Simulation summary

| formula | symmetry | system | method | remark | result |
|---|---|---|---|---|---|
| amorphous In-Ga-O with In:Ga = 1:2 | - | Ga atom (bonded to 5 O; to 6 O without the defect; 2.40 Å from the defect) at an O vacancy holding one H (charge -1; as H on metal; the missing O was bonded to 1 In and 3 Ga; nearest metals In at 2.0 Å, Ga at 2.1 Å, Ga at 2.2 Å, Ga at 2.4 Å and Ga at 3.2 Å) | r2SCAN | not checked against measurements; a learned potential made the glass; metals trap two of the electrons, and in HSE06 such forms are almost never as stable as charge +1; without the cell's charged background, about 0.2 eV higher per unit of positive charge; with the core hole its sign may differ | initial-state ΔBE(Ga 1s) vs. the Ga mean in the defect-free film 0.17 eV; initial-state ΔBE(Ga 1s) vs. the same atom without the defect 0.11 eV |
| ZrO₂:Ti (Pca2₁, Ti on 9.38% of cation sites) | - | σ = 0, Zr₂₉Ti₃O₆₄ SQS (one configuration), homogeneous P reversal through P4_2/nmc | PBEsol | not checked against measurements | transition-state energy for polarization switching, relative to the initial polar state 34.1 meV per formula unit; energy difference between the reversed and initial states at fixed dopant positions 3.8 meV per formula unit; Ps along c (ΔP/2) 51.6 μC/cm² |
| Y on Hf's site in a stack of monoclinic HfO2(010) between Mo(110) electrodes with 5.6 more O per nm² | - | 3.0 Å from the electrode's outer plane at interface 1, in the monoclinic HfO2, at a site bonded to 7 O, 9.4×10¹³ per cm² | HSE06 | one site in one model; includes another atom's leaving its site | number of electrons transferred from the defect to the electrode (Bader) -0.48; Bader effective charge of the Y atom (negative = electrons gained) 2.21 e |
| Si0.5Ge0.5(100)-(2×1), with one Cl on each dimer atom, after adsorbing 3.3 O per nm² | - | removal of one surface atom as SiO(g), 1.23 nm² cell | HSE06//r2SCAN+rVV10 | not checked against measurements; a rebuilt layer, which a real surface needn't reach; an upper bound; one random arrangement of the alloy | minimum removal energy over the sites sampled, any ligands coming from the surface 4.12 eV |
| the gas-phase reaction GaMe2(hfac) → GaMe2 + hfac | - | hfac: hexafluoroacetylacetonato | a collision-limit estimate on ωB97M(2)//PBE0-D3(BJ) | not checked against measurements | log10 of the upper-bound first-order rate constant (s⁻¹) in the high-pressure limit at 200 °C -32.4; log10 of the upper-bound first-order rate constant (s⁻¹) in the high-pressure limit at 300 °C -23.1; log10 of the upper-bound first-order rate constant (s⁻¹) in the high-pressure limit at 400 °C -16.5 |
| abstraction reaction SiH₂I₂ + CH₃ → SiH₂I + CH₃I in the gas phase | - | - | PW6B95-D3(BJ)//ωB97X-D3(BJ) | - | enthalpy change of the reaction at 298 K 61.7 kJ/mol |
| AlMe2Cl adsorbed on bare W(110) | - | coverage 0.88 per nm², intact | r2SCAN+rVV10 | at best metastable, as a reacted form is lower in r2SCAN+rVV10 | substrate deformation energy E_def,sub 0.20 eV; deformation energy of the adsorbate 1.35 eV; interaction energy between the distorted adsorbate and distorted surface -3.91 eV; ΔEc,nl on adsorption (nonlocal dispersion term) -0.53 eV |
| gas-phase dissociative electron attachment e⁻ + HfCl3(StBu) → HfCl2(StBu) + Cl⁻ | - | - | PBE0-D3(BJ)//ωB97X-D3(BJ) | not checked against measurements | thermochemical threshold at 0 K 1.74 eV |
| α-Ga2O3 | R-3c | F on O's site, charge +1, no free-carrier scattering, 1e20 defects/cm³, averaged over directions | HSE06 (partly with r2SCAN force constants) + T-matrix and Boltzmann transport | the same calculation in r2SCAN missed its lab check on dopants that give free carriers | lattice thermal conductivity at 300 K with defect scattering from the mass difference only 14.7 W/m-K |
| zinc blende boron nitride | - | P at the B position, using elemental reference phases for the atomic chemical potentials | r2SCAN with HSE06 band edges | an unsure finite-size correction; not checked against measurements | midgap formation energy 6.13 eV; thermodynamically stable charge state at EF = E_VBM + Eg/2 2 e |
| zinc oxide (ZnO) | - | P at the O position, charge 0, spin 1/2, about C1 symmetry, nucleus: Zn with 3 O at 1.94 to 1.97 Å and 1 P at 2.27 Å, 2.27 Å from the atom with the most spin | DD-PBE0 on HSE06 geometries | - | CQ(⁶⁷Zn) 11.5 MHz; ∫(ρ↑ − ρ↓) dV over the atom's Voronoi cell 0.057 electrons |
| bare Mo(110) slab | - | Ti atom (in Cl2Ti; bonded to 2 Cl, and to 4 Mo of the surface) of reacted TiCl4 (split into Cl2Ti (on Mo) and 2 × Cl (on Mo)), adsorbed at an areal density of 0.89/nm² | PBEsol ΔSCF on r2SCAN+rVV10 geometries | not checked against measurements; other products may be lower; less sure for a transition metal in a compound | shift in Ti 2p3/2 core ionisation energy (binding energy plus adsorbate-free surface work function) relative to titanium attached to 4 Cl in TiCl₄ gas -5.66 eV |